Computed values

formula & space group & system & theory & remark & result & lab value \\
\hline
alpha-pentatantalum trisilicide & - & - & r²SCAN & - & thermal expansion at 300 K (a) 5.3 ppm/K; thermal expansion at 300 K (b) 5.3 ppm/K; thermal expansion at 300 K (c) 6.7 ppm/K & linear thermal expansion coefficient = 5.5 10⁻⁶/K (T2, along a, 293 to 1273 K), linear thermal expansion coefficient = 8 10⁻⁶/K (T2, along c, 293 to 1273 K) \\
YCuW2O8 & P-1 & electrons & r2SCAN with spin–orbit coupling & The undoped crystal's own electrons and holes change the coefficient by 10 μV/K or more up to 10¹⁸ per cm³ at 900 K, and the second set's often at heavier doping and lower temperature too. Those values hang on the gap, and on giving electrons and holes the same relaxation time. r2SCAN usually makes a gap too narrow. HSE06 gives these bands a gap of 2.35 eV & Seebeck coefficient at 300 K (doping 1e+18 per cm³) -630 μV/K; Seebeck coefficient at 300 K (doping 1e+19 per cm³) -432 μV/K; Seebeck coefficient at 300 K (doping 1e+20 per cm³) -237 μV/K; Seebeck coefficient at 300 K (doping 1e+21 per cm³) -76 μV/K & - \\
CaBa2P2 & P21/c & for T = 300 K & r2SCAN+rVV10 & - & frequency below which heat is carried (50%) 30 cm-1; frequency below which heat is carried (90%) 170 cm-1 & - \\
C18H32MnN2O8P2 & P-1 & - & HSE06 & - & electronic permittivity 2.59; refractive index 1.61; birefringence 0.189; reflectance below the gap 0.054; electronic polarisability 46.1 Å³ per formula unit & - \\